| compound | space group | system | functional | remark | result |
|---|---|---|---|---|---|
| trigonal ordered WSe1.75Te0.25 | P3m1 | V_Se⁰ (site 2 of 7), vs. pure elements, 36 atoms/cell | PBE+D3(BJ) | - | formation energy E_f 3.11 eV |
| trigonal Be3Cd3S5Se | P3m1 | V_Cd⁰ (site 2 of 3), vs. pure elements, 36 atoms/cell | WC | doubtful: it includes the strain energy of another functional's geometry | formation energy E_f 3.30 eV |
| tetragonal iron(II) telluride | - | ultrathin sheet, 1 layer thick | DFT (LDA) | - | total magnetic moment per atom 0.97 Bohr magnetons per atom |
| orthorhombic tridymite (silicon dioxide) | C222_1 | B_Si, substitution level 1/12 | DFT-PBEsol | - | substitution energy E_sub 4.11 eV |